compound; case; theory; single-atom (Einstein) wavenumber (stiffest axis, with all other atoms held) [cm-1]
sinoite (disilicon dinitride oxide); defect pair of nitrogen-site carbon and antisite oxygen on the nitrogen sublattice, charge +1, C1 symmetry, atom: the defect's C, with 3 Si as neighbours; RPBE at r2SCAN's lattice; 928